DFT results

## pristine NiSi(010) in the Pnma setting with b as the smallest lattice parameter, surface Ni atom (bonded to 4 Si, and to 2 C of the adsorbate; 0.2 Å above the adsorbate-free surface's top heavy atom) beside adsorbed MgCp2 (with a ligand detached from its metal), coverage 0.89 × 10¹⁴ cm⁻²
r2SCAN+rVV10 results
remark: the thin slab distorts; the surface is metastable, as it has a lower form; partly dissociated, with a bond stretched by over 18%; at best metastable, as a reacted form is lower
shortest bond length Ni-Si: 2.24 Å
longest bond length Ni-Si: 2.34 Å
shortest bond length Ni-C (to the adsorbate): 2.20 Å
longest bond length Ni-C (to the adsorbate): 2.34 Å